| Compound | Space group | Theory | Result |
|---|---|---|---|
| AuPtBa2As2 | P-6m2 | r2SCAN+rVV10 | states at the Fermi level per eV per atom of its element (Ba 5d) 0.13; states at the Fermi level per eV per atom of its element (Pt 5d) 0.38; states at the Fermi level per eV per atom of its element (Au 5d) 0.072; states at the Fermi level per eV per atom of its element (As 4s) 0.018; states at the Fermi level per eV per atom of its element (As 4p) 0.35 |
| V4InC3 | P63/mmc | r2SCAN | reflectance (450 nm) 52 %; reflectance (550 nm) 50 %; reflectance (633 nm) 58 %; reflectance (650 nm) 59 % |
| Ba2Ag3Ga4Al | P-4m2 | r2SCAN | reflectance (450 nm) 50 %; reflectance (550 nm) 56 %; reflectance (633 nm) 62 %; reflectance (650 nm) 62 % |
| RuMgBaP | P4/nmm | r2SCAN+rVV10 | wavelength (dip in reflectance) 460 nm; reflectance (dip in reflectance) 35 % |
| Cu2Fe3TiP6O24 | P1 | r2SCAN+U | electrons per atom (filled shells, P 3p) 1.0; band centre from the Fermi level (filled shells, P 3p) -5.22 eV; electrons per atom (filled shells, O 2p) 5.1; band centre from the Fermi level (filled shells, O 2p) -3.04 eV |
| C15H18Br3ClO3 | C2 | r2SCAN+rVV10 | nearest neighbours (C–H) 1.08 Å; nearest neighbours (C–C) 1.29 Å; nearest neighbours (C–O) 1.42 Å; nearest neighbours (C–Cl) 1.80 Å; nearest neighbours (C–Br) 1.92 Å |
| C8H18O4S4 | C2/c | r2SCAN+rVV10 | nearest neighbours (C–H) 1.09 Å; nearest neighbours (O–S) 1.44 Å; nearest neighbours (C–C) 1.52 Å; nearest neighbours (S–S) 2.00 Å |
| InCs4Br6 | P4/mnc | r2SCAN+rVV10 | net magnetic moment 0.00 μB/atom |
| Co7V | P-6m2 | r2SCAN | states at the Fermi level 0.81 per eV per atom |
| Ga2ZnSc | P4/mmm | r2SCAN | interband ε2 (3 eV) 14; interband ε2 (5 eV) 11 |
| AuLa5Te4 | I4/m | r2SCAN+rVV10 | bulk modulus 60 GPa |
| Sm2Cu2In | P4/mbm | r2SCAN | plasma frequency 3.54 eV; rms Fermi velocity 3.75 ×10⁵ m/s; resistivity times mean free path 15.8 ×10⁻¹⁶ Ω m²; lowest plasma frequency 3.06 eV; highest plasma frequency 4.35 eV; resistivity times mean free path along best axis 11.5 ×10⁻¹⁶ Ω m² |
| CaSn5Se6 | C2/m | r2SCAN+rVV10 | formation energy -0.73 eV/atom |
| Cu4Ni15Cr | P4/mmm | r2SCAN | magnetisation 0.41 T; spin polarisation at Fermi level -51 % |
| Al2Au2Ba | C2/c | r2SCAN | plasma frequency 3.16 eV; rms Fermi velocity 5.06 ×10⁵ m/s; resistivity times mean free path 27.7 ×10⁻¹⁶ Ω m²; lowest plasma frequency 2.76 eV; highest plasma frequency 3.65 eV; resistivity times mean free path along best axis 22.1 ×10⁻¹⁶ Ω m² |
| CrY2B6 | Pbam | r2SCAN | states at the Fermi level 0.23 per eV per atom |
| Bi2AlBa | Cmcm | r2SCAN+rVV10 | interband ε2 (0.5 eV) 13; interband ε2 (0.75 eV) 12; interband ε2 (1 eV) 15; interband ε2 (1.25 eV) 13; interband ε2 (1.5 eV) 10; interband ε2 (2 eV) 17 |
| C4H14F4N2Si | P21/c | r2SCAN+rVV10 | energy above hull 49 meV/atom; cohesive energy 4.18 eV/atom; density 1.65 g/cm³ |
| LaSc2Ag2Sn2 | R-3m | r2SCAN | interband ε2 (0.5 eV) 17; interband ε2 (0.75 eV) 13; interband ε2 (1 eV) 14; interband ε2 (1.25 eV) 15; interband ε2 (1.5 eV) 17; interband ε2 (2 eV) 21 |
| K2TlNpCl6 | P21/c | r2SCAN+rVV10 shifted to the HSE06 gap | refractive index at long wavelengths 1.70; electronic permittivity 2.90; refractive index at 589 nm 1.73; birefringence at long wavelengths 0.029; birefringence at 589 nm 0.033; Abbe number 35 |
| TcNa2F6 | P-3m1 | r2SCAN shifted to the HSE06 gap | onset of direct absorption at 1 per μm 4.47 eV; calculated onset above band gap 0.11 eV; onset of direct absorption at 10 per μm 4.55 eV; direct absorption at 589 nm 0.00 per μm; efficiency of an ideal solar cell 0.5 μm thick by direct absorption 0.0 % |
| MgLa3 | Imm2 | r2SCAN | volume 34.2 Å³/atom |
| Fr2RbHg2F7 | I4/mmm | HSE06 | calculated least direct gap 4.67 eV; calculated band gap with spin-orbit coupling 2.90 eV; calculated least direct gap with spin-orbit coupling 4.54 eV |
| Nb3Ta8 | C2/m | r2SCAN | width of hyperbolic range 0.00 eV; mean interband ε2 from 800 to 2500 nm 11 |
| Al2Ir2Fe2TiHf | P-4m2 | r2SCAN | calculated band gap 0.55 eV |
| Rb2Pu3O14Te2 | P-1 | r2SCAN | electron mass (at 8° from the normal to the bc plane) 29 m_e |
| BiHgAs | R3m | r2SCAN+rVV10 | colour CIELAB (L*) 79; colour CIELAB (a*) -4; colour CIELAB (b*) -4; colour CIELAB (C*) 6 |
| RuRb2Cl6 | Fm-3m | r2SCAN+rVV10 | energy above hull 0.0 meV/atom; cohesive energy 3.38 eV/atom; density 3.41 g/cm³ |
| TbPm3Cs4Se8 | R-3m | r2SCAN+rVV10 | distance to the next valence band 0.00 eV |
| NaGaTeO5 | C2/c | r2SCAN | hole mass (at 9° from [101]) 1.6 m_e; hole mass (along b) 3.0 m_e; hole mass (at 3° from [10−1]) 3.6 m_e |
| BiAuBa2 | Fm-3m | r2SCAN+rVV10 | electrons per atom (filled shells, Ba 5p) 6.0; band centre from the valence band top (filled shells, Ba 5p) -13.75 eV; electrons per atom (filled shells, Au 5d) 9.9; band centre from the valence band top (filled shells, Au 5d) -3.62 eV; electrons per atom (filled shells, Bi 6s) 1.8; band centre from the valence band top (filled shells, Bi 6s) -9.74 eV |
| Be17W2 | R-3m | r2SCAN | states at the Fermi level 0.27 per eV per atom |